Computed values

[r²SCAN+rVV10] BaLaCuTe3 (Cmcm, #63): computed smallest direct gap = 1.28 eV, computed energy gap including spin-orbit interaction = 0.83 eV
[DFT-HSE06] RbKNaAs (P-3m1, #164): computed smallest direct gap = 0.74 eV, computed energy gap including spin-orbit interaction = 0.67 eV
[DFT-HSE06] Pt2Se3S (P-3m1, #164): computed smallest direct gap = 0.86 eV, computed energy gap including spin-orbit interaction = 0.36 eV, computed SOC-corrected minimum direct gap = 0.88 eV
[DFT-HSE06] CaP2O6 (C2/c): computed smallest direct gap = 7.60 eV, computed energy gap including spin-orbit interaction = 7.59 eV